DFT results

dried a-SiO2 with strained, exposed Si atoms and 1.4 free OH groups per nm², O atom (bonded to H and C) of intact adsorbed HCOOH, surface coverage 0.69 nm⁻² by r²SCAN on r²SCAN+rVV10 geometries (remark: one small patch, and a learned potential made the glass; the surface is metastable, as it has a lower form; at best metastable, as a reacted form is lower; less sure, as electrons probably drifted into a level that the hole pulls down) -> Bader charge of O (with the core hole, counting its charge) -0.69 e, adsorbate's gain of Bader electrons with the core hole (which overstates the charge transfer) 0.22
hydroxylated α-Al2O3 (0001) facet with bridge-bonded OH at a surface concentration of 15.3/nm², surface O atom (bonded to Al, and to Mo of the adsorbate; 0.6 Å above the adsorbate-free surface's top heavy atom) beside the adsorbed product of the step O-MoF5* + H2O → O-MoF4(OH)* + HF (earlier: MoF6 binds at O-H and loses F as HF), surface coverage 0.73 nm⁻² by r²SCAN on r²SCAN+rVV10 geometries (remark: the product may have lower forms; less sure, as electrons probably drifted into a level that the hole pulls down) -> Bader charge of O (with the core hole, counting its charge) -0.68 e
clean monoclinic HfO2(-111) surface, surface O atom (bonded to 2 Hf, and to C of the adsorbate; level with the adsorbate-free surface's top heavy atom) beside intact adsorbed HCOOH, surface coverage 0.76 nm⁻² by r²SCAN on r²SCAN+rVV10 geometries (remark: at best metastable, as a reacted form is lower) -> Bader charge of O (ground state) -1.26 e, Bader charge of O (with the core hole, counting its charge) -0.74 e